{"formula": "Ba2Ga3Si", "sg": "P-6m2", "xc": "DFT-HSE06", "cell volume per atom [A^3/atom]": 28.0}